orthorhombic perovskite HfO3Sr (Pnma, no. 62) by LAK → enthalpy of formation -3.67 eV per atom [observed: formation enthalpy = -426.26 kcal/mol (298 K)]